compound, symmetry, method, remark, result
Al2FeY, "Cmcm, orthorhombic", r2SCAN, -, maximum local magnetic moment 2.36 Bohr magnetons; net magnetization 0.33 T; absolute value of the spin polarization at E_F 38 %; magnetic energy difference ΔE = E_other − E_FM (lowest-energy other order) 10 meV per magnetic atom
MnAl2VSe5, Pm, r2SCAN, -, maximum local magnetic moment 4.33 Bohr magnetons; net magnetization 0.00 T; magnetic energy difference ΔE = E_other − E_FM (lowest-energy other order) -98 meV per magnetic atom
Mo3O6H2, "P2_1/c, monoclinic", r²SCAN+U, -, maximum local magnetic moment 1.66 Bohr magnetons; net magnetization 0.00 T; magnetic energy difference ΔE = E_other − E_FM (lowest-energy other order) -16.8 meV per magnetic atom
Al4FeZr, "Cmcm, orthorhombic", r2SCAN, -, maximum local magnetic moment 1.70 Bohr magnetons; net magnetization 0.00 T; absolute value of the spin polarization at E_F 0.00 %; magnetic energy difference ΔE = E_other − E_FM (lowest-energy other order) -72 meV per magnetic atom
Cr4Si3, "Pbcm, orthorhombic", r2SCAN, -, maximum local magnetic moment 2.66 Bohr magnetons; net magnetization 0.01 T; absolute value of the spin polarization at E_F 6 %; magnetic energy difference ΔE = E_other − E_FM (lowest-energy other order) -130 meV per magnetic atom
Li2AgSiO4, I-42m, r2SCAN, -, maximum local magnetic moment 0.35 Bohr magnetons; net magnetization 0.00 T; magnetic energy difference ΔE = E_other − E_FM (lowest-energy other order) -24 meV per magnetic atom
V4La2Li3O12, "P4_2/mmc, tetragonal", r2SCAN, -, maximum local magnetic moment 0.89 Bohr magnetons; net magnetization 0.00 T; absolute value of the spin polarization at E_F 0.00 %; magnetic energy difference ΔE = E_other − E_FM (lowest-energy other order) -31 meV per magnetic atom
NiSnO3, Pmn21, r²SCAN+U+rVV10, -, maximum local magnetic moment 1.66 Bohr magnetons; net magnetization 0.00 T; magnetic energy difference ΔE = E_other − E_FM (lowest-energy other order) -87 meV per magnetic atom
Li2FeSiO4, P21/c, r²SCAN+U, -, maximum local magnetic moment 3.33 Bohr magnetons; net magnetization 0.00 T; magnetic energy difference ΔE = E_other − E_FM (lowest-energy other order) -5 meV per magnetic atom
Mn3Ti3N, "Fd-3m, cubic", r2SCAN, -, maximum local magnetic moment 2.67 Bohr magnetons; net magnetization 0.14 T; absolute value of the spin polarization at E_F 40 %; magnetic energy difference ΔE = E_other − E_FM (lowest-energy other order) -41 meV per magnetic atom
KCu2Ni2S3, Pmm2, r2SCAN, the magnetic order is undecided, maximum local magnetic moment 0.92 Bohr magnetons; net magnetization 0.21 T; absolute value of the spin polarization at E_F 24 %
ordered In0.5Ga0.5VO3, "C2/m, monoclinic", r²SCAN+U, -, maximum local magnetic moment 1.56 Bohr magnetons; net magnetization 0.00 T; magnetic energy difference ΔE = E_other − E_FM (lowest-energy other order) -27 meV per magnetic atom
GaMn4V3, "Im-3m, cubic", PBEsol, -, maximum local magnetic moment 0.82 Bohr magnetons; net magnetization 0.24 T; absolute value of the spin polarization at E_F 76 %
NiSb3O6, "P-1, triclinic", r²SCAN+U+rVV10, -, maximum local magnetic moment 1.70 Bohr magnetons; net magnetization 0.00 T; magnetic energy difference ΔE = E_other − E_FM (lowest-energy other order) -10 meV per magnetic atom
Cu2ZnMnAs2O8, "Pmma, orthorhombic", r²SCAN+U, -, maximum local magnetic moment 4.23 Bohr magnetons; net magnetization 0.00 T; magnetic energy difference ΔE = E_other − E_FM (lowest-energy other order) -9 meV per magnetic atom
Nb5Os3K8O24, "I4/mmm, tetragonal", r2SCAN, -, maximum local magnetic moment 1.12 Bohr magnetons; net magnetization 0.06 T; magnetic energy difference ΔE = E_other − E_FM (lowest-energy other order) -163 meV per magnetic atom
Be3Ni6MnSi2, "P4/nmm, tetragonal", r2SCAN, -, maximum local magnetic moment 3.74 Bohr magnetons; net magnetization 0.00 T; absolute value of the spin polarization at E_F 0.00 %; magnetic energy difference ΔE = E_other − E_FM (lowest-energy other order) -77 meV per magnetic atom
PtNiZnMgS4, "P4/nmm, tetragonal", r²SCAN+rVV10, the magnetic order is undecided, maximum local magnetic moment 0.70 Bohr magnetons; net magnetization 0.07 T; absolute value of the spin polarization at E_F 1 %; magnetic energy difference ΔE = E_other − E_FM (lowest-energy other order) 0.0 meV per magnetic atom
Fe6MnCo3ZnGeO16, "Cm, monoclinic", r²SCAN+U, -, maximum local magnetic moment 4.13 Bohr magnetons; net magnetization 0.85 T; magnetic energy difference ΔE = E_other − E_FM (lowest-energy other order) -68 meV per magnetic atom
BeCo2Hf, "Fm-3m, cubic", r2SCAN, -, maximum local magnetic moment 0.79 Bohr magnetons; net magnetization 0.00 T; absolute value of the spin polarization at E_F 0.00 %; magnetic energy difference ΔE = E_other − E_FM (lowest-energy other order) -7 meV per magnetic atom
RuInO4, "R-3m, rhombohedral", r2SCAN, the magnetic order is undecided, maximum local magnetic moment 0.54 Bohr magnetons; net magnetization 0.19 T; absolute value of the spin polarization at E_F 89 %; magnetic energy difference ΔE = E_other − E_FM (lowest-energy other order) 1 meV per magnetic atom
Rh4FeCu3O9, "R3m, rhombohedral", r²SCAN+U, the magnetic order is undecided, maximum local magnetic moment 3.64 Bohr magnetons; net magnetization 0.00 T
SnNiY2Se6, "C2, monoclinic", r²SCAN+rVV10, -, maximum local magnetic moment 1.07 Bohr magnetons; net magnetization 0.01 T; absolute value of the spin polarization at E_F 2 %
MgCoTe3, P21, r²SCAN+rVV10, the magnetic order is undecided, maximum local magnetic moment 1.23 Bohr magnetons; net magnetization 0.09 T; absolute value of the spin polarization at E_F 89 %; magnetic energy difference ΔE = E_other − E_FM (lowest-energy other order) 0.0 meV per magnetic atom
Pd3Fe2, "Cmcm, orthorhombic", r2SCAN, -, maximum local magnetic moment 3.42 Bohr magnetons; net magnetization 1.24 T; absolute value of the spin polarization at E_F 49 %; magnetic energy difference ΔE = E_other − E_FM (lowest-energy other order) 42 meV per magnetic atom
Bi3Cu3Ni2, "P3, trigonal", r²SCAN+rVV10, the magnetic order is undecided, maximum local magnetic moment 0.84 Bohr magnetons; net magnetization 0.10 T; absolute value of the spin polarization at E_F 42 %; magnetic energy difference ΔE = E_other − E_FM (lowest-energy other order) 0.0 meV per magnetic atom
ordered Cs0.5Na0.5MnP, "P4/nmm, tetragonal", r²SCAN+rVV10, -, maximum local magnetic moment 3.79 Bohr magnetons; net magnetization 0.00 T; magnetic energy difference ΔE = E_other − E_FM (lowest-energy other order) -506 meV per magnetic atom
Sn2Cu2O5, "P1, triclinic", r²SCAN+rVV10, -, maximum local magnetic moment 0.59 Bohr magnetons; net magnetization 0.00 T; absolute value of the spin polarization at E_F 3 %; magnetic energy difference ΔE = E_other − E_FM (lowest-energy other order) -50 meV per magnetic atom
Ti2NbAl2, C2/m, r2SCAN, -, maximum local magnetic moment 0.80 Bohr magnetons; net magnetization 0.07 T; absolute value of the spin polarization at E_F 2 %; magnetic energy difference ΔE = E_other − E_FM (lowest-energy other order) 6 meV per magnetic atom
Cr3TiEuAs5, "Pnma, orthorhombic", r2SCAN, -, maximum local magnetic moment 6.72 Bohr magnetons; net magnetization 0.00 T; absolute value of the spin polarization at E_F 0.00 %; magnetic energy difference ΔE = E_other − E_FM (lowest-energy other order) -53 meV per magnetic atom
Fe2Au5As3, Pm, r²SCAN+rVV10, -, maximum local magnetic moment 3.06 Bohr magnetons; net magnetization 0.00 T; absolute value of the spin polarization at E_F 0.00 %; magnetic energy difference ΔE = E_other − E_FM (lowest-energy other order) -31 meV per magnetic atom
Cu2Be2O5, P1, r2SCAN, -, maximum local magnetic moment 0.60 Bohr magnetons